Simulation summary

With PBEsol, we obtain for O8Ti3V (space group C2/m) (under biaxial strain of -1.5% in the (100) plane) a first-shell Ti bond distance (max.) of 1.984 Å and a (100) out-of-plane strain of 1.881 %.
With PBEsol, we obtain for Cd2MgS3 (space group Imm2) (lattice parameters set to MgCd2Se3 values) a mh* (harmonic average over directions) of 0.422 mₑ.
With GFN1-xTB (tight binding), we obtain for MoS8W3 (space group Pmm2) (under biaxial strain of -1% in the (010) plane) (remark: doubtful) an average electron effective mass of 1.23 mₑ.
Calculations on I4Zr (space group P-43m) (under biaxial strain of +1% in the (001) plane) with rev-vdW-DF2 yield a ρ of 4.230 g/cm3, a mean nearest-neighbor separation of 2.692 Å, a smallest first-neighbour distance of zirconium of 2.692 Å, a first-shell Zr bond distance (max.) of 2.692 Å and a (001) out-of-plane strain of -0.707 %. Experimentally, unstrained I4Zr (α, orthorhombic) has a density of 4.85 g/cm³.
With LDA, we obtain for AlCr3N (space group Pm-3m) a ν_VRH of 0.304, an aggregate compressional wave velocity VP of 8.484 km s⁻¹, a vt (polycrystal) of 4.501 km s⁻¹ and an elastic-constant Debye temperature TD of 683.1 K.
Calculations on CdCl2 (space group R-3m) (+2% biaxial strain in the (0001) plane, other dimensions held) with PBE+D3 yield a total energy per atom referenced to zero strain of 4.871 meV per atom and a mean biaxial stress (tension positive) of 1.475 GPa.
With PBE, we obtain for TiSi (space group Cmmm) (-1.5% biaxial strain in the (001) plane) a V/N of 14.4 Å^3/atom.
Calculations on rutile O2Ta with PBE yield an average DOS within approximately ±0.2 eV of the Fermi level of 0.403 states/eV per atom.
With PBEsol, we obtain for O3SrTi (space group Amm2) a unit-cell parameter a of 3.893 Å, a b of 5.513 Å, a lattice constant c of 5.517 Å, a ρ of 5.145 g/cm3, a mean nearest-neighbor separation of 2.073 Å and a smallest first-neighbour distance of strontium of 2.700 Å. Experimentally, O3SrTi (Pm-3m) has a density of 5.13 g/cm³ (synthetic).
With PET-OMat-S+D3(BJ) (machine-learned potential), we obtain for CuGaSSe (space group Cc) a V/N of 20.0 Å^3/atom.
With PBE+U, we obtain for Ag3Gd2Ru (space group P63/mmc) a magnetic moment of 2.44 μ_B/atom.
With HSE06, we obtain for a 2D slab of SSeW (+1.5% uniaxial strain along the shortest lattice vector) (remark: doubtful) a valence band maximum below the vacuum level of 5.45 eV.
Calculations on CaF2 (space group Pmc21) (+2.25% shear strain between [100] and [010]) with revPBE yield a total energy per atom referenced to zero strain of 0.036 meV per atom and a shear stress component of 0.039 GPa.
With PBE, we obtain for ScBN2 (space group P3m1) a formation enthalpy of -0.69 eV per atom.
Calculations on NaPSeTe (space group R3m) with r2SCAN yield a theoretical smallest valence-to-conduction band gap at the same k-point of 1.210 eV.
With PBE, we obtain for MoVW2Se8 (space group P2/m) an average DOS within approximately ±0.4 eV of the Fermi level of 0.451 states/eV per atom.